Calculated properties

Zr substituting for Sr (next to 7 Zn) in Sr4MgZn3 (space group Pmm2) (1 in 16) was studied in DFT (PBEsol), where its substitution energy equals 1.22 eV.

A copper-for-calcium substitution in cubic CaF2 (1/8 substitution) was studied in DFT (r2SCAN), where its substitution energy equals 8.20 eV.

A hafnium-for-tantalum substitution (10-fold site) in Ta2Ni3 (space group P4/nmm) (1/16 substitution) was studied in MACE-MPA-0 (machine-learned potential), where its substitution energy equals -0.44 eV.

Within DFT (PBEsol), In substituting for Mn in θ-MnN (space group I4/mmm) (1 in 16) is found to have a substitution energy of 2.88 eV.

Within hybrid DFT (HSE06), an yttrium-for-scandium substitution in ScHfPd6 (space group P6_3/mmc) (1/4 substitution) (remark: doubtful: it includes the strain energy of another functional's geometry) is found to have a substitution energy of 0.02 eV.

Within MS2, an arsenic-for-nitrogen substitution (site 2 of 3) in Ba2VN3 (space group Cmce) (1/12 substitution) (remark: doubtful: it includes the strain energy of another functional's geometry) is found to have a substitution energy of 1.03 eV.

Within DFT-LDA, a phosphorus-for-sulfur substitution (site 1 of 2) in In3Se2S2 (space group R3m) (1/8 substitution) is found to have a substitution energy of 0.70 eV.

Within DFT (PBEsol), a tin-for-tantalum substitution in TaS2 (space group R-3m) (1/8 substitution) (remark: doubtful: it includes the strain energy of another functional's geometry) is found to have a substitution energy of 3.76 eV.

Within hybrid DFT (HSE06), a zinc-for-indium substitution in 3R-CuInO2 (1/7 substitution) (remark: doubtful: it includes the strain energy of another functional's geometry) is found to have a substitution energy of 1.54 eV.

Within DFT-LDA, a bismuth-for-tin substitution in orthorhombic CdSnO3 (1/8 substitution) (remark: doubtful: it includes the strain energy of another functional's geometry) is found to have a substitution energy of 3.00 eV.

As substituting for C (site 2 of 2) in 4H-SiC (space group P63mc) (1 in 36) was studied in r2SCAN+D3(BJ)-ATM (remark: doubtful: the cell isn't fully relaxed), where its substitution energy equals 4.61 eV.

A silicon-for-gallium substitution (5-fold site) in La2Pt4NiGa3 (space group C222) (1/9 substitution) was studied in DFT (PBEsol), where its substitution energy equals -0.73 eV.

Within hybrid DFT (HSE06), an arsenic-for-selenium substitution (next to 6 Pb) in Pb3SnS2Se2 (space group Pmm2) (1/8 substitution) (remark: doubtful: it includes the strain energy of another functional's geometry) is found to have a substitution energy of 1.81 eV.

A sulfur-for-selenium substitution in BeSe (space group P-3m1) (1/18 substitution) was studied in MACE-MPA-0+D3(BJ) (machine-learned potential), where its substitution energy equals -0.56 eV.

Within MACE-MPA-0 (machine-learned potential), a germanium-for-gallium substitution (14-fold site) in YRuGa3 (space group Pm-3m) (1/18 substitution) is found to have a substitution energy of -0.03 eV.

Within DFT (PBEsol), a hafnium-for-silver substitution in Ti2Ag (space group I4/mmm) (1/9 substitution) is found to have a substitution energy of 0.95 eV.

Within r2SCAN+D3(BJ), a titanium-for-zirconium substitution in Ruddlesden-Popper Ba2ZrO4 (space group I4/mmm) (1/5 substitution) is found to have a substitution energy of 0.83 eV.

Within r2SCAN+rVV10, Co substituting for Ni in Sc3PdNi2 (space group P4/mmm) (1 in 8) is found to have a substitution energy of 0.48 eV.

Within DFT (r2SCAN), an oxygen-for-nitrogen substitution in GaAlNSb (space group Cc) (1/8 substitution) is found to have a substitution energy of -1.92 eV.

Within DFT (r2SCAN), a tin-for-indium substitution (4-fold site) in In3O4 (space group I4_1/amd) (1/12 substitution) is found to have a substitution energy of 0.48 eV.

A silver-for-gold substitution in ScAuSnS2Se (space group Cmcm) (1/6 substitution) was studied in DFT (r2SCAN), where its substitution energy equals -0.03 eV.

Mo substituting for Cr in CrPt5 (space group Amm2) (1 in 6) was studied in PET-OMat-S (machine-learned potential), where its substitution energy equals -0.57 eV.

Within PET-OMat-S (machine-learned potential), a scandium-for-tin substitution in NiAs-type SnCu (space group P6_3/mmc) (1/16 substitution) is found to have a substitution energy of -0.62 eV.

Within GAM, Br substituting for S (site 4 of 6) in TlSbP2S6 (space group P21) (1 in 24) (remark: doubtful: it includes the strain energy of another functional's geometry) is found to have a substitution energy of 0.87 eV.